According to r2SCAN, Pd2RbCs3Te3Se [P1] has a crystal density of 5.248 g cm⁻³, a mean nearest-neighbour (NN) spacing of 3.054 Å, a length of lattice vector a of 7.173 Å, a unit-cell edge length b of 7.190 Å, a lattice constant c of 8.050 Å and an average bond length from Te to its 2 closest atoms of 2.665 Å. At the GFN1-xTB (tight binding) level, 2H-SiC [P6_3mc] (-4.5% [0001] uniaxial strain) shows a ΔE vs. the undeformed cell of 33.35 meV per atom and a σ (uniaxial, tension positive) of -21.04 GPa. According to RS-DDH, MoN2 [P6_3/mmc] (+0.8% [1-100] uniaxial strain) has a calculated direct band gap of 1.453 eV. According to PBEsol, GaInAg2TeSe3 [P1] has a bulk modulus B of 54 GPa. According to PET-OMat-S (machine-learned potential), GaCuNi2 [I4/mmm] has a second-order elastic constant C44 of 105.1 GPa, a Poisson's ratio (Hill) of 0.318, a polycrystalline longitudinal elastic wave velocity v_l of 5.402 km/s, a polycrystalline transverse sound velocity of 2.792 km/s and a Θ_D (elastic) of 410.1 K. According to r2SCAN, C15 Co2Ti ((110) biaxial strain, ε_∥ = +3%, ε_⊥ = 0) has a mean nearest-neighbour (NN) spacing of 2.483 Å, a shortest Ti nearest-neighbour distance of 2.747 Å and a maximum distance from Ti to its first-shell neighbors of 2.922 Å. According to HSE06, SnPb3STe3 [R3m] has a calculated direct band gap of 0.803 eV and a hole conductivity effective mass (directional harmonic mean) of 0.132 m0. At the HSE12s level, Ga2Cu2TeS3 [C2] shows a conduction-band effective mass of 0.19 m0. At the PET-OMat-S (machine-learned potential) level, CdK2Rb2Sb2 [R-3m] shows a volume of 48.5 Å³ per atom. At the Tersoff (force field) level, Ge3Si5 [P-4m2] ((110) biaxial strain, ε = +3.6%) shows a volume of 21.8 Å³ per atom. According to r2SCAN, VMgO3 [Cmcm] (-3% uniaxial deformation along [001], cell otherwise fixed) has a magnetic moment per atom of 0.20 μB per atom. At the r2SCAN+D3(BJ) level, V2MgI6 [C2/m] shows a maximum local spin moment of 2.804 μB.